Computed values

SrHgSn (Cmc2_1, #36), point defect La(Sr), 1 out of 8
functional: r2SCAN
density of states N(E) averaged over approximately E_F ± 0.4 eV: 0.366 states/eV per atom

Sr2Ca4La (11-20) (P3m1, #156), 7.8 Å thick
functional: WC
density of states N(E) averaged over approximately E_F ± 0.2 eV: 1.261 states/eV per atom

Rh3NiAl6 (11-20) (P3m1, #156), 4.1 Å thick
functional: r2SCAN
specific surface energy: 1.8 J/m^2

MnFeAl (P4/nmm, #129)
functional: MVS
density of states N(E) averaged over approximately E_F ± 0.2 eV: 0.762 states/eV per atom
DOS spin polarization near E_F: -42.78 %
maximum local spin moment: 2.998 μB

CaHgO2 (11-20) (P6_3/mmc, #194), 5.3 Å thick
functional: HISS
electron affinity χ: 1.6 eV

Pd5CuGa6 (010) (Cmmm, #65), 19.5 Å thick
functional: HISS
density of states N(E) averaged over approximately E_F ± 0.2 eV: 0.261 states/eV per atom

Ta3Nb2Fe (010) (Cmmm, #65), 13.5 Å thick
functional: PBEsol
specific surface energy: 2.6 J/m^2

CoSb2-type IrN2, point defect Ru(Ir), 1 out of 12
functional: SG4
remark: doubtful: it includes the strain energy of another functional's geometry
substitutional energy: 0.0 eV

EuPtSi (P2_13, #198), neutral point defect Eu(Pt), 24 atoms per supercell, pure elements as reference
functional: PET-OMat-S (machine-learned potential)
E_f: 3.3 eV

Nb4CoRu3Al2 (C2, #5)
functional: r2SCAN
mass per unit volume: 8.255 g/cc
average nearest-neighbor distance: 2.482 Å
a: 8.317 Å
b-axis lattice constant: 5.319 Å
unit-cell edge length c: 8.281 Å
lattice angle β of the conventional cell: 120.1 deg

AlVO4 (F-43m, #216)
functional: SevenNet-l3i5 (machine-learned potential)
shear modulus (VRH average): 22.09 GPa
Young's modulus (Voigt–Reuss–Hill average): 61.05 GPa
C11: 104.4 GPa
C12: 77.13 GPa
C44: 30.49 GPa
Poisson's ratio (Voigt–Reuss–Hill average): 0.382

VMn2Ga (110) (Fm-3m, #225), 4.1 Å thick
functional: PBEsol
remark: doubtful
density of states N(E) averaged over approximately E_F ± 0.2 eV: 0.816 states/eV per atom
DOS spin polarization near E_F: -34.79 %
maximum local spin moment: 2.264 μB